Simulation summary

formula, system, method, remark, result
"Si(100)-(2×1), with one H on each dimer atom", "etch step (*Si)2(*SiH)SiH + H2O(g) + H2O(g) → (*Si)2SiH(OH) + *SiH2 + H2O(g) (H2O breaking the Si-Si dimer bond, with a second H2O as the proton's relay), 1.18 nm² cell", r²SCAN+rVV10, -, "silicon-oxygen distance in the transition-state geometry, for the bond that forms 1.80 Å; oxygen-hydrogen distance in the transition-state geometry, for the bond that forms 1.34 Å; silicon-hydrogen distance in the transition-state geometry, for the bond that forms 2.33 Å; O-H distance at the transition state, a bond that the reaction breaks, shorter of two 0.99 Å; O-H distance at the transition state, a bond that the reaction breaks, longer of two 1.10 Å; Si-Si distance at the transition state, a bond that the reaction breaks 3.52 Å"
a-SiO2 with 4.1 F atoms/nm², "etch step (*O)SiF3 + H2O(g) → *OH + SiF3(OH)(g) (H2O breaking the last Si-O back bond; once the site has reacted with 1 HF), at the Si that starts bonded to F at 1.56, F at 1.57, F at 1.57 and O at 1.61 Å, whose 1.61 Å bond breaks, 1.45 nm² cell", r²SCAN+rVV10, "one patch of a glass that a learned potential made; one site of one small amorphous model; the surface is metastable, as it has a lower form", Si-O distance at the transition state (a bond that the reaction forms) 1.72 Å; O-H distance at the transition state (a bond that the reaction forms) 1.31 Å; oxygen–hydrogen separation in the transition state for the bond that breaks 1.12 Å; silicon–oxygen separation in the transition state for the bond that breaks 2.07 Å; lower limit on the imaginary-mode frequency ν_i at the saddle point 832 1/cm